DFT results

Crystal, Space group, Case, Theory, Magnetic moment [μB per atom]
Mg2MnN3, P-1, -3% uniaxial strain along [001], SOGGA11, 0.00